Measurements on NiFe (P4/mmm) find a = 2.533, c = 3.582 Å (tetrataenite, tetraauricupride type, primitive tetragonal cell, Z=1). Measurements on NiFe (tetrataenite, P4/mmm) find a density of 8.275 g/cm³ (calculated from cell). When L10 NiFe is calculated with PBEsol, the a-axis lattice constant is 2.468 Å, the cell parameter along the c axis is 3.533 Å, the density ρ is 8.838 g/cm^3, the average nearest-neighbor distance ⟨dNN⟩ is 2.468 Å and the avg. distance from Fe to its 12 NNs is 2.478 Å. We ran r2SCAN on tetragonal Ta2Pd (P4/nmm, no. 129) and found that its a-axis lattice constant is 3.298 Å, its cell parameter along the c axis is 9.360 Å, its density ρ is 15.28 g/cm^3, its average nearest-neighbor distance ⟨dNN⟩ is 2.751 Å and its avg. distance from Ta to its 14 NNs is 3.009 Å.